Computed values

Formula & Theory & Remark & Reaction enthalpy at 298 K [kJ/mol] \\
\hline
gas-phase ligand exchange CuI + SiH3N(CH3)2 → Cu(N(CH3)2) + SiH3I & CCSD(T)//ωB97X-D3(BJ) & not checked against measurements & 154.1 \\